Calculated properties

[r2SCAN] Hf2IrIn in P4/mmm: elastic stiffness constant C11 = 262 GPa, elastic stiffness constant C12 = 95.5 GPa, elastic stiffness constant C13 = 82.8 GPa, elastic stiffness constant C33 = 224 GPa, elastic stiffness constant C44 = 68.4 GPa, elastic stiffness constant C66 = 60.5 GPa
[r2SCAN+rVV10] NaGaTe2 in No. 140: elastic stiffness constant C11 = 32.5 GPa, elastic stiffness constant C12 = 29.2 GPa, elastic stiffness constant C13 = 10.3 GPa, elastic stiffness constant C33 = 80.8 GPa, elastic stiffness constant C44 = 12.9 GPa, elastic stiffness constant C66 = 17.0 GPa
[r2SCAN] Zr2TiAu in No. 40: elastic stiffness constant C11 = 228 GPa, elastic stiffness constant C12 = 76.2 GPa, elastic stiffness constant C13 = 79.4 GPa, elastic stiffness constant C22 = 192 GPa, elastic stiffness constant C23 = 101 GPa, elastic stiffness constant C33 = 201 GPa
[r2SCAN] Ca6Mg23 in No. 225: elastic stiffness constant C11 = 48.7 GPa, elastic stiffness constant C12 = 25.0 GPa, elastic stiffness constant C44 = 28.1 GPa
[r2SCAN+rVV10] Ba3Se2S in No. 15: elastic stiffness constant C11 = 73.3 GPa, elastic stiffness constant C12 = 22.9 GPa, elastic stiffness constant C13 = 31.2 GPa, elastic stiffness constant C22 = 73.1 GPa, elastic stiffness constant C23 = 31.1 GPa, elastic stiffness constant C33 = 64.8 GPa
[r2SCAN] Co7NiP4 in No. 6: elastic stiffness constant C11 = 267 GPa, elastic stiffness constant C12 = 144 GPa, elastic stiffness constant C13 = 160 GPa, elastic stiffness constant C22 = 336 GPa, elastic stiffness constant C23 = 163 GPa, elastic stiffness constant C33 = 430 GPa
[r2SCAN] Ca3CrN3 in No. 63: elastic stiffness constant C44 = 55.2 GPa, elastic stiffness constant C55 = 46.3 GPa, elastic stiffness constant C66 = 54.3 GPa
[r2SCAN] Ba3Cu4As4 in No. 12: elastic stiffness constant C46 = -2.2 GPa
[r2SCAN] Sc4Au3In in R-3m: elastic stiffness constant C11 = 159 GPa, elastic stiffness constant C12 = 86.9 GPa, elastic stiffness constant C13 = 66.3 GPa, elastic stiffness constant C33 = 171 GPa, elastic stiffness constant C44 = 29.5 GPa, elastic stiffness constant C14 = -8.8 GPa
[r2SCAN] Zr2FeRh in No. 123: elastic stiffness constant C11 = 219 GPa, elastic stiffness constant C12 = 125 GPa, elastic stiffness constant C13 = 106 GPa, elastic stiffness constant C33 = 239 GPa, elastic stiffness constant C44 = 45.4 GPa, elastic stiffness constant C66 = 46.5 GPa
[r2SCAN] RuSb in No. 62: elastic stiffness constant C11 = 274 GPa, elastic stiffness constant C12 = 159 GPa, elastic stiffness constant C13 = 118 GPa, elastic stiffness constant C22 = 176 GPa, elastic stiffness constant C23 = 124 GPa, elastic stiffness constant C33 = 207 GPa
[r2SCAN+rVV10] MnAl2Te4 in No. 111: elastic stiffness constant C11 = 54.1 GPa, elastic stiffness constant C12 = 36.7 GPa, elastic stiffness constant C13 = 25.1 GPa, elastic stiffness constant C33 = 48.8 GPa, elastic stiffness constant C44 = 20.9 GPa, elastic stiffness constant C66 = 32.4 GPa